Computed values

[r2SCAN, initial state alone] CsCl-type MgRh in Pm-3m, #221, element: Rh: mean Rh 3d5/2 core-electron binding energy (CEBE) neglecting final-state effects = 305.64 eV, maximum Rh 3d5/2 BE difference between sites (initial-state estimate) = 0.00 eV